1. Ba5Bi2O2 (Pnma): r²SCAN density 5.81 g/cm3, energy relative to competing phases 29 meV atom⁻¹, cohesive energy 4.18 eV atom⁻¹
2. C2TeY2 (C2/c), (101) slab: r²SCAN+rVV10 surface energy γ 0.8 J/m2
3. Y2MoO6 (C2/c): r²SCAN density 5.35 g/cm3, energy relative to competing phases -42 meV atom⁻¹, cohesive energy 6.64 eV atom⁻¹
4. Er2PdSi3 (P6/mmm): r²SCAN K0 114 GPa
5. BeGeIn2N4 (Pmn21): r²SCAN+rVV10 V/N 12 A^3/atom
6. Ag2CdSiTe4 (I-42m): HSE06 magnetic moment 0.0 Bohr magnetons per atom
7. W18O49 (P2/m): r²SCAN K0 213 GPa
8. Ag3Au7 (C2/m): r²SCAN magnetic moment 0.0 Bohr magnetons per atom
9. Ga3Ni2Pr (Cmcm): r²SCAN K0 114 GPa
10. Au7Pd5 (C2/m): r²SCAN+rVV10 density 16.41 g/cm3, energy relative to competing phases -2 meV atom⁻¹, cohesive energy 4.19 eV atom⁻¹, D(EF) 0.30 per eV per atom
11. brownmillerite Sr2In2O5 (Ima2), (211) surface: r²SCAN+rVV10 surface energy γ 1.4 J/m2
12. Br9Cs3Sb2 (P-3m1): r²SCAN+rVV10 density 4.41 g/cm3, energy relative to competing phases -34 meV atom⁻¹, cohesive energy 2.87 eV atom⁻¹